Compound  System  Method  Remark  Result
O-site N near the a-Al₂O₃/a-InGaZn₄O₇ interface  d = 0.3 Å from interface 1 into a-Al₂O₃, first shell 1 Al / 1 Ga / 2 Zn  HISS  one site in one model; shallow levels aren't counted; includes a wider rearrangement of the stack; a more oxidized form may be more stable; a charge that is stable in HSE06 wasn't tried in r2SCAN  lowest-formation-energy charge state with the Fermi level at the valence band edge of amorphous InGaZn₄O₇ 5 e; thermodynamically stable charge state for EF at the a-InGaZn₄O₇ CBM -1 e
N-decorated O vacancy near the interface of amorphous HfO₂ on amorphous InGaZn₄O₇  0.2 Å into the a-HfO₂ from interface 1  TASK  one site in one model; shallow levels aren't counted; the passivant doesn't stay bonded at the defect; a nearby site is lower; a lower state of another sort isn't counted; includes a wider rearrangement of the stack; a more oxidized form may be more stable  lowest-formation-energy charge state with the Fermi level at the valence band edge of amorphous InGaZn₄O₇ 5 e